First-principles data

FeCrO₃ [R3c]
functional: r2SCAN+U
bulk modulus: 224 GPa

Cs2Cu3Se4 [Fmmm]
functional: r²SCAN
bulk modulus: 20 GPa

WZ InP
functional: r2SCAN+rVV10
bulk modulus: 70 GPa
experiment: InP (F-43m): bulk modulus = 72.47 GPa

HfC [P6₃/mmc]
functional: r²SCAN
bulk modulus: 233 GPa
experiment: HfC (Fm-3m): bulk modulus = 241 GPa (298 K)

MoIr₂Pt₆ [P-31m]
functional: r²SCAN
bulk modulus: 294 GPa

PbTiI₆ [P-3m1]
functional: r2SCAN+rVV10
bulk modulus: 8 GPa

Cs2PoTeO6 [Fm-3m]
functional: r²SCAN
bulk modulus: 128 GPa

C1b MnRhSb
functional: r²SCAN
bulk modulus: 122 GPa

InCl [Pm-3m]
functional: r2SCAN+rVV10
bulk modulus: 30 GPa

Sr₂NiF₆ [P2₁/c]
functional: r2SCAN+U+rVV10
bulk modulus: 87 GPa

Pt6InSb [Fm-3m]
functional: r²SCAN
bulk modulus: 217 GPa

Pd₁₂Cu₃Sb₄ [I-43d]
functional: r²SCAN
bulk modulus: 155 GPa

K2BaAl3Si3 [P63/mcm]
functional: r²SCAN
bulk modulus: 42 GPa

CuMg3AlS5 [R3m]
functional: r²SCAN
bulk modulus: 80 GPa

Hf₁₅Ti₇RuWO₄₈ [Cmm2]
functional: r²SCAN
bulk modulus: 223 GPa

TaBe2 [Fd-3m]
functional: r²SCAN
bulk modulus: 174 GPa

CrTi₂N₃ [I4/mmm]
functional: r²SCAN
bulk modulus: 278 GPa

Hf₃Pt₃In₂Sb [Imm2]
functional: PBEsol
bulk modulus: 147 GPa

Os₂HfSn [Fm-3m]
functional: r2SCAN+rVV10
bulk modulus: 249 GPa

Be₃(PO₄)₂ [R3]
functional: r²SCAN
bulk modulus: 116 GPa

BaPbAlSbO₆ [F-43m]
functional: r²SCAN
bulk modulus: 166 GPa

Gd2MgHfO6 [Ibca]
functional: r²SCAN
bulk modulus: 142 GPa

KCa₂Ta₃O₁₀ [P2₁/m]
functional: r²SCAN
bulk modulus: 87 GPa

NiPtAl₂ [Fm-3m]
functional: r²SCAN
bulk modulus: 191 GPa

RbYU₂O₈ [R-3m]
functional: r²SCAN
bulk modulus: 114 GPa

Pt₃Cu₄Be₁₆Ge [P-43m]
functional: r²SCAN
bulk modulus: 163 GPa

MgAs₂O₆ [P4₂/mnm]
functional: r2SCAN+rVV10
bulk modulus: 215 GPa

LaRhO₃ [Pnma]
functional: r²SCAN
bulk modulus: 191 GPa

TlAsTeO₆ [Imma]
functional: r²SCAN
bulk modulus: 147 GPa

Cs2KYH6 [P21]
functional: r²SCAN
bulk modulus: 18 GPa

BaVReO7 [P21]
functional: r²SCAN
bulk modulus: 21 GPa

PbSn9O20 [P2/m]
functional: r2SCAN+rVV10
bulk modulus: 206 GPa